* rhombohedral BaTiO₃, ε = +1.6% along [0001], all other strain components zero: GLLB-SC electron effective mass 1.36 m_e [measured: BaTiO3 (P4mm): electron mass 6.5 m_e (n-type)]
* InScAlN₃ [P2₁, #4]: PBEsol electron effective mass 0.44 m_e
* YCl₃ [R3̄, #148], at a pressure of 1 GPa: LDA electron effective mass 1.35 m_e
* Cd₂ZnSeTe₂ [Imm2, #44]: PBE electron effective mass 0.06 m_e
* CaMg₂Bi₂ [P3̄m1, #164], -0.5% (0001) biaxial strain: PBEsol electron effective mass 0.04 m_e
* elpasolite Cs₂KInF₆ [Fm3̄m, #225]: GLLB-SC electron effective mass 0.82 m_e
* PbSnF2Br2 [P4mm], on the lattice of PbSnF2Cl2: PBEsol electron effective mass 0.37 m_e
* CO2 [P3221], at 7.5 GPa: PBE electron effective mass 1.10 m_e
* MgCd2GeO4 [Amm2]: PBE (remark: doubtful: the gap is so narrow that the bands may be inverted) electron effective mass 0.24 m_e
* tetragonal PbTiO₃: PBE (remark: doubtful) electron effective mass 1.05 m_e
* Pb3Ti2SnO9 [P4mm]: r2SCAN+rVV10 electron effective mass 0.82 m_e
* ordered In₀.₂₅Ga₀.₇₅S [P3m1, #156], lattice parameters set to InGa₃Se₄ values: LDA electron effective mass 0.16 m_e
* Sn₃Pb₃SeS₂Te₃ [Cm, #8]: GLLB-SC electron effective mass 0.17 m_e
* Li2GaScO4 [C2/m]: PBEsol electron effective mass 0.47 m_e
* MgHfO₃ [R3̄, #148]: PBE (remark: doubtful) electron effective mass 1.91 m_e
* SiO₂ [C222₁, #20], under biaxial strain of -4.5% in the (100) plane, other dimensions fixed: GLLB-SC electron effective mass 0.57 m_e [measured: SiO2 (amorphous): electron mass 0.5 m_e (film, tunnelling effective mass, thermally grown thin oxide, Fowler-Nordheim tunnelling)]
* Pb₂ZrSnO₆ [P4mm, #99]: mBJ electron effective mass 0.41 m_e
* 10H-ZnS [P6₃mc, #186]: PBEsol electron effective mass 0.17 m_e [measured: ZnS (phase not stated): electron mass 0.28 m_e (at Γ)]
* GeZr2O6 [Immm], at 4 GPa: PBEsol electron effective mass 0.52 m_e
* ordered ZnSe₀.₄Te₀.₆ [R3m, #160]: PBEsol electron effective mass 0.07 m_e
* NbS₂Cl₂ [C2/m, #12], uniaxially strained by -1.6% along [100]: r2SCAN+D3(BJ) electron effective mass 2.15 m_e
* YSc₂Ga₃N₆ [Cm, #8], lattice parameters set to YSc₂In₃N₆ values: PBEsol electron effective mass 0.20 m_e
* Sr2HfSnO6 [P4/m], +1.6% uniaxial strain along [100]: PBEsol electron effective mass 0.36 m_e
* moschelite (HgI) [I4/mmm, #139], at a pressure of 1 GPa: r2SCAN+D3(BJ) electron effective mass 0.19 m_e